Simulation summary

layered hexagonal (held flat) Al0.83Sc0.17N with La on 16.7% of the cation sites, stress-free, one quasi-random Al32Sc8La8N48 cell; r2SCAN+rVV10 (remark: the same calculation in HSE06 missed its lab check); calculated energy gap (counting any defect levels): 1.74 eV
perovskite modification of LaAlO3, film orientation: (111), biaxial strain: 0%, SG: C2/c; r2SCAN+rVV10 (remark: not checked against measurements; its symmetry isn't settled); calculated energy gap: 4.19 eV
HfO2 doped with 12.5% V (cation-site basis) in the polar orthorhombic Pca2_1 phase, with 3.12% cation vacancies (cation-site basis) as charge compensation, relaxed lattice parameters and positions (zero stress), one Hf27V4O64 SQS, no configurational averaging; HSE06 on r2SCAN+rVV10 geometries (remark: not checked against measurements); calculated energy gap (counting any defect levels): 3.44 eV
monoclinic (P21/c) ZrO2 with Ge on 6.25% of the cation sites, clamped to the polar phase's (001) plane at +3% biaxial strain, in its own lowest orientation, one quasi-random Zr30Ge2O64 cell; r2SCAN meta-GGA (remark: not checked against measurements); calculated energy gap (counting any defect levels): 4.11 eV
Mg-doped wurtzite ZnO with Mg on 16.7% of cation sites, (0001) film biaxially strained by -2%, one Zn40Mg8O48 SQS, P reversal in 48 f.u., lowest path found, path unconstrained; HSE06 on r2SCAN+rVV10 geometries; calculated energy gap (at the transition state): 2.93 eV
Gd-doped wurtzite GaN with Gd on 16.7% of cation sites, (0001) film biaxially strained by -1%, one Ga40Gd8N48 SQS, P reversal in 48 f.u., lowest path found, path unconstrained; HSE06 on r2SCAN+rVV10 geometries (remark: 4f levels left out); calculated energy gap (at the transition state): 2.90 eV
antipolar orthorhombic (Pbca) HfO2 with Zn on 9.38% of the cation sites and compensating vacancies on 4.69% of the O sites, stress-free, one quasi-random Hf29Zn3O61 cell; HSE06 on r2SCAN+rVV10 geometries (remark: not checked against measurements); calculated energy gap (counting any defect levels): 5.09 eV
wurtzite AlN with B on 4.17% of the cation sites, stress-free, one quasi-random Al46B2N48 cell; HSE06 hybrid DFT (remark: this method missed its lab check); calculated energy gap (counting any defect levels): 5.66 eV
rutile cell of 8 TiO2 formula units with 1 Ti replaced with Mg and 1 O atom removed, lowest-energy arrangement considered, (101) film with in-plane lattice parameters fixed to those of RuO2, SG P1; HSE06 on r2SCAN+rVV10 geometries (remark: not checked against measurements; for one orientation of the dopants); calculated energy gap: 3.78 eV
polar orthorhombic (Pca21) Hf0.5Zr0.5O2 with Ti on 6.25% of the cation sites, (001) film at -2% biaxial strain, one quasi-random Hf15Zr15Ti2O64 cell, uniform polarization reversal with oxygen crossing the cation planes, through Pbcm; HSE06 on r2SCAN+rVV10 geometries; calculated energy gap (at the transition state): 4.73 eV
polar orthorhombic ZrO2 (space group Pca2_1) with 3.12% of the cations replaced by Ta and 1.56% of the anions replaced by N, zero stress, single Zr31TaO63N SQS cell, homogeneous polarization switching with polar and spacer layers interchanged; HSE06 on r2SCAN+rVV10 geometries (remark: the band's highest image may be no saddle; another path to the same state is lower); calculated energy gap (at the transition state): 5.27 eV
tetragonal (P42/nmc) Hf0.5Zr0.5O2 with Ca on 6.25% of the cation sites and compensating vacancies on 3.12% of the O sites, clamped to the polar phase's (111) plane at 0% biaxial strain, in its own lowest orientation, one quasi-random Hf15Zr15Ca2O62 cell; r2SCAN+rVV10 (remark: not checked against measurements; the tetragonal cell is distorted, and is tetragonal only on average); calculated energy gap (counting any defect levels): 4.43 eV
layered hexagonal phase of GaN with a scandium cation fraction of 8.33%, constrained to stay flat, Ga44Sc4N48 SQS supercell, one configuration, coherent with wurtzite (0001) at +1% biaxial strain; DFT (PBEsol) (remark: the same calculation in HSE06 missed its lab check); calculated energy gap (counting any defect levels): 1.79 eV
polar orthorhombic HfO2 (space group 29) with cation-site Sr at 3.12% and compensating O vacancies on 1.56% of the O sublattice, relaxed lattice parameters and positions (zero stress), one Hf31SrO63 SQS, no configurational averaging; HSE06 hybrid DFT (remark: not checked against measurements); calculated energy gap (counting any defect levels): 5.31 eV
Pca2_1 HfO2:(La,Ce) with 12.5% La and 6.25% Ce on the cation sublattice and 3.12% charge-compensating V_O on the O sublattice, relaxed lattice parameters and positions (zero stress), one Hf26La4Ce2O62 SQS, no configurational averaging; HSE06 on r2SCAN+rVV10 geometries (remark: not checked against measurements; the polar phase is strongly distorted); calculated energy gap (counting any defect levels): 3.40 eV
the 180° domain wall on (11-20) in wurtzite SiC, the armchair inversion boundary, at +2% biaxial strain across the polar axis; HSE06 on r2SCAN+rVV10 geometries (remark: not checked against measurements; small changes of the gap are unreliable); calculated energy gap (of a single domain, on the supercell's k-mesh): 3.30 eV; calculated energy gap (with the walls, on the supercell's k-mesh): 3.28 eV; valence band maximum relative to that of a single domain: 0.11 eV; conduction band minimum relative to that of a single domain: 0.09 eV
layered hexagonal phase of Al0.67Sc0.33N with a gallium cation fraction of 8.33%, constrained to stay flat, Al28Sc16Ga4N48 SQS supercell, one configuration, coherent with wurtzite (0001) at -2% biaxial strain; DFT (PBEsol) (remark: the same calculation in HSE06 missed its lab check); calculated energy gap (counting any defect levels): 1.52 eV
Y-substituted Al0.75Sc0.25N in the rocksalt structure (Y cation-site fraction 2.08%), relaxed lattice parameters and positions (zero stress), one Al35Sc12YN48 SQS, no configurational averaging; HSE06 on r2SCAN+rVV10 geometries (remark: this method missed its lab check); calculated energy gap (counting any defect levels): 2.70 eV
Gd-doped wurtzite Al0.67Sc0.33N with Gd on 8.33% of cation sites, relaxed lattice parameters and positions (zero stress), one Al28Sc16Gd4N48 SQS, no configurational averaging; HSE06 hybrid DFT (remark: this method missed its lab check; 4f levels left out); calculated energy gap (counting any defect levels): 4.25 eV
Sc-doped wurtzite AlN with Sc on 45.8% of cation sites, stress-free, one Al26Sc22N48 SQS, most favourable unconstrained ferroelectric reversal path identified in a cell of 48 f.u.; HSE06 on r2SCAN+rVV10 geometries (remark: the saddle is unconfirmed); calculated energy gap (at the transition state): 2.49 eV
tetragonal (P42/nmc) Hf0.5Zr0.5O2 with Y on 6.25% of the cation sites, Ti on 3.12% of the cation sites and compensating vacancies on 1.56% of the O sites, stress-free, one quasi-random Zr15Hf14Y2TiO63 cell; HSE06 hybrid DFT (remark: not checked against measurements); calculated energy gap (counting any defect levels): 5.43 eV
layered hexagonal phase of GaN with a lutetium cation fraction of 16.7%, constrained to stay flat, Ga40Lu8N48 SQS supercell, one configuration, coherent with wurtzite (0001) at +2% biaxial strain; DFT-LDA (remark: the same calculation in HSE06 missed its lab check); calculated energy gap (counting any defect levels): 1.60 eV
layered hexagonal phase of GaN with an ytterbium cation fraction of 25%, constrained to stay flat, relaxed lattice parameters and positions (zero stress), one Ga36Yb12N48 SQS, no configurational averaging; HSE06 on r2SCAN+rVV10 geometries (remark: this method missed its lab check; 4f levels left out); calculated energy gap (counting any defect levels): 2.29 eV
Er-doped wurtzite AlN with Er on 50% of cation sites, relaxed lattice parameters and positions (zero stress), one Al24Er24N48 SQS, no configurational averaging; DFT-LDA (remark: the same calculation in HSE06 missed its lab check; 4f levels left out); calculated energy gap (counting any defect levels): 2.41 eV
vacancy-compensated Al-doped Hf0.5Zr0.5O2 in the antipolar Pbca structure, 6.25% Al on cation sites, 1.56% V_O on O sites, coherent with the (111) plane of the polar phase at -3% biaxial strain, in its own most stable orientation, one SQS supercell (Hf15Zr15Al2O63); HSE06 on r2SCAN+rVV10 geometries (remark: not checked against measurements); calculated energy gap (counting any defect levels): 5.11 eV
gallium-doped TiO2 anatase (2 Ga in place of titanium and 1 vacant oxygen site in 8 formula units), space group C2/m, lowest-energy configuration sampled, fully relaxed at zero pressure; DFT (PBEsol) (remark: not checked against measurements; the anatase cell is probably only metastable); calculated energy gap: 2.52 eV
polar orthorhombic Hf0.5Zr0.5O2 (space group 29) with cation-site Sc at 6.25% and compensating O vacancies on 1.56% of the O sublattice, coherent with the (111) plane of the polar phase at +3% biaxial strain, in its own most stable orientation, one SQS supercell (Hf15Zr15Sc2O63); HSE06 on r2SCAN+rVV10 geometries (remark: not checked against measurements); calculated energy gap (counting any defect levels): 5.11 eV
monoclinic (P21/c) ZrO2 with Al on 12.5% of the cation sites, Si on 6.25% of the cation sites and compensating vacancies on 3.12% of the O sites, stress-free, one quasi-random Zr26Al4Si2O62 cell; HSE06 hybrid DFT (remark: not checked against measurements; the monoclinic phase is strongly distorted); calculated energy gap (counting any defect levels): 5.46 eV
rutile ZnF2; r2SCAN+rVV10//rev-vdW-DF2 (remark: on a k-mesh that can miss the band edges); calculated energy gap: 4.20 eV; vs measured: band gap 7.0 eV
Ce-doped tetragonal ZrO2 (P42/nmc) with 37.5% of the cation sites substituted, relaxed lattice parameters and positions (zero stress), one Zr20Ce12O64 SQS, no configurational averaging; DFT-LDA (remark: not checked against measurements); calculated energy gap (counting any defect levels): 2.19 eV
polar Pca2₁ phase of ZrO2 with 6.25 cat.% Ce, (001) film, +3% biaxial strain, one Zr30Ce2O64 SQS; HSE06 on r2SCAN+rVV10 geometries (remark: not checked against measurements); calculated energy gap (counting any defect levels): 3.80 eV
N-doped tetragonal (P42/nmc) Hf0.5Zr0.5O2 with N on 3.12% of anion sites and charge-compensating O vacancies on 1.56% of O sites, relaxed lattice parameters and positions (zero stress), one Hf16Zr16O61N2 SQS, no configurational averaging; HSE06 hybrid DFT (remark: not checked against measurements); calculated energy gap (counting any defect levels): 5.23 eV